Calculated properties

formula  space group  theory  mean atomic volume [Å³ per atom]
NaLiGeWN4  I-4, #82  r2SCAN  12.7